{"compound": "nickel", "space_group": "Fm-3m", "system": "close-packed B-type step (triangular microfacet) on the (111) surface, unreconstructed, one layer high, from the vicinal (221) surface with terraces 7.1 Å wide", "method": "GGA-PBEsol", "relaxation-induced lowering of the step energy E_step per repeat unit along the edge [meV]": 52, "number of extra broken bonds per step period relative to the terraces (2.94 Å cutoff)": 2, "unit cell length along the step edge [Å]": 2.45, "h_step [Å]": 2.00}
{"compound": "platinum", "space_group": "Fm-3m", "system": "surface step with line direction [010] on the (100) plane, unreconstructed, one layer high, from the vicinal (501) surface with terraces 9.8 Å wide", "method": "GGA-PBEsol", "relaxation-induced lowering of the step energy E_step per repeat unit along the edge [meV]": 296, "number of extra broken bonds per step period relative to the terraces (3.32 Å cutoff)": 2, "unit cell length along the step edge [Å]": 3.92, "h_step [Å]": 1.96}